formula  system  method  remark  result
reaction Al(Me-amd)(C2H5)* → Al(C2H5)* + Me-amd* on Al/Cu-terminated θ-CuAl2(101)  Me-amd: N,N'-dimethylacetamidinate  optB88-vdW//rev-vdW-DF2  this method puts whole depositions too far uphill  reaction energy (each species adsorbed separately) 0.35 eV
(101̄4) surface of NiCl₂  ligand transfer Cl* + Ga(CH3)3 → CH3* + GaCl(CH3)2, which hands CH3 to a top Ni atom (originally bonded to 5 Cl), 1.44 nm² cell  r²SCAN+rVV10  not checked against measurements; its electronic state is in doubt; the product has a lower form  reaction energy (from the separated reactants to the separated products) 1.29 eV; desorption energy of the gaseous product 0.86 eV
Co(acac)3* + O* → Co(acac)2* + CH₃C(O)₂CHC(CH₃)O* on Co(0001)  acac: acetylacetonate  optB88-vdW//rev-vdW-DF2  this method puts whole depositions too far uphill  reaction energy (each species adsorbed separately) 0.45 eV
the reaction H2O* → OH* + H* on Ir(100)  -  RPBE//rev-vdW-DF2  not checked against measurements  reaction energy (each species adsorbed separately) -0.27 eV
amorphous LaAlO3  reaction Al-O + CH3OH → Al-OCH3 + H-O of one molecule with one Al-O bond, at one 1.78 Å bond picked for a low transition state and for a low product, with the attacked Al bonded to 4 O, and the leaving O to 3 Al and 1 La at angles of 91°, 92° and 175° to the bond  rev-vdW-DF2 on r²SCAN+rVV10 geometries  the same calculation in r2SCAN+rVV10 missed its lab check on reaction energies; a learned potential made the glass; other bonds change too; the search is unsure in glasses with a metal; the attacked bond doesn't fully break  reaction energy (from the free gas and the empty glass, negative if favourable) -0.32 eV
In-adatom-stabilized clean InN(0001)-(2×2) surface  reaction PH3(g) → PH2* + H* (dissociative adsorption; PH2 goes to the In rest atom and H to the In adatom) at an adatom and the nearest rest atom (bare In and bare In), 1.30 nm² cell  rev-vdW-DF2//r²SCAN+rVV10  not checked against measurements; its electronic state is in doubt  reaction energy (from the separated reactants to the product) -1.10 eV
the reaction Ru(dmbd)(CO)3* + O* → Ru(CO)3* + CH3C(CH2)C(CH3)CH2O* on Ru(10-15)  dmbd: 2,3-dimethylbutadiene  r²SCAN+rVV10//rev-vdW-DF2  this method puts whole depositions too far uphill  reaction energy (each species adsorbed separately) 0.42 eV
otherwise adsorbate-free InSb(110) surface  reaction C2H5* + H* → C2H6(g) (recombinative desorption) at two bonded surface atoms (In-C2H5 and Sb-H), 1.80 nm² cell  r²SCAN+rVV10  not checked against measurements  reaction energy (to the separated products) -0.70 eV; reaction energy (to the adsorbed products, before desorption) -0.97 eV; desorption energy of the gaseous product 0.27 eV